DFT results

r2SCAN meta-GGA predicts that Ba5SrAu4 [C2/m] has a bulk modulus of 19 GPa.

r2SCAN meta-GGA gives orthorhombic Sc2Ni2Al [Immm] a mean Sc Bader volume of 11.4 Å^3, a mean Ni Bader volume of 21.7 Å^3 and a mean Al Bader volume of 13.7 Å^3.

r2SCAN meta-GGA predicts that tetragonal Mg3Ag13 [P4mm] has a ΔEf of -0.10 eV/atom.

r2SCAN meta-GGA predicts that tetragonal Fr3Pb2F7 [I4/mmm] has a ΔEf of -2.69 eV/atom.

r2SCAN+rVV10 gives W3MoSe4S4 [P3m1] a C11 of 225 GPa, a C12 of 50.7 GPa, a C13 of 10.7 GPa, a C33 of 49.3 GPa, a C44 of 16.0 GPa and a C14 of 0.0 GPa.

r2SCAN+rVV10 predicts that orthorhombic Cs3Zn(NO3)I4 [Pnma] has a hole effective mass along the a axis of 1.6 m_e, a mh* (∥ b) of 3.3 m_e and a c-axis hole mass mh,c of 5.4 m_e.

r2SCAN meta-GGA predicts that trigonal La3Ga4Si6 [P-3m1] has a reflectance at 450 nm of 50 %, a reflectance at 550 nm of 47 %, a reflectance at 633 nm of 49 % and a reflectance at 650 nm of 50 %.

r2SCAN meta-GGA gives rhombohedral Cu3Sn4 [R-3m] a mean net atomic charge of Cu from Bader analysis of -0.27 e and a mean net atomic charge of Sn from Bader analysis of 0.21 e.